Simulation summary

MACE-MPA-0 (machine-learned potential) predicts that a neutral Y-on-Sc antisite in hexagonal YSc (space group P6̄m2) (36-atom supercell at -2.4% equibiaxial strain parallel to (0001), Y-rich growth conditions) has a formation energy of 0.14 eV. GGA-PBEsol predicts that the tetragonal WMoGeSi₃(110) surface (space group P4mm) (t_film = 6.8 Å) has an E_vac − EF of 4.40 eV. GGA-PBE predicts that Ta4Cu3PtAl8 (space group Immm) (remark: doubtful: the cell and its end members may not have kept one structure) has an energy relative to the composition-weighted average of TaCuAl₂ and TaPtAl₂ in their I4/mmm forms of 8.864 meV/atom. rev-vdW-DF2 gives a 2D slab of rhombohedral MnNiTe₂ (space group R3m) (layer number N = 1) a DOS within ~0.2 eV of EF of 0.564 states/eV per atom, a spin polarization near the Fermi level of 44.16 % and a maximum spin magnetic moment on a single atom of 3.258 μB.